Simulation summary

HSE12 gives Ba substituting for K (18-fold site) in K2PdO2 in Cmc21 (1 in 12) a calculated largest eigenvalue gap in the neighborhood of the Fermi level of 1.794 eV, a calculated HOMO-LUMO energy gap ΔEHL of 1.179 eV, a net μ_spin per cell of 1 μB and a maximum spin magnetic moment on a single atom of 0.416 μB.
r²SCAN+D3(BJ) predicts that SbPS3 in Pmn21 has a reciprocal of the direction-averaged inverse hole effective mass of 1.197 m0.
HISS gives Cl1 Na1 O2 in C2/c a calculated VBM–CBM gap of 5.34 eV.
DFT-PBEsol gives Mg1 Pd1 Rh1 Zn1 in F4̄3m a volume per atom of 14.0 Å³ per atom.
DFT (LDA) gives ordered NbTe₀.₅Se₀.₅S in Pm a near-Fermi-level density of states (DOS, window half-width ≈ 0.4 eV) of 0.755 states/eV per atom.
DFT-HSE06 predicts that the (100) surface of Ti4VBi2 in I4/mcm (10.4 Å film) (remark: doubtful: it includes the strain energy of another functional's geometry) has a surface energy of 1.46 J/m².
PET-OMat-S (machine-learned potential) predicts that Ru2 Si4 Ti3 V1 in Amm2 has an E_f of -0.71 eV per atom.
rVV10 gives P1 S2 Zr2 in R3̄m a near-Fermi-level density of states (DOS, window half-width ≈ 0.2 eV) of 0.412 states/eV per atom, an isotropic shear modulus μ (Hill approximation) of 29.33 GPa, a Hill-averaged Young's modulus of 74.19 GPa, an elastic constant C11 of 149.3 GPa, an elastic constant C12 of 41.43 GPa and an elastic constant C13 of 19.96 GPa.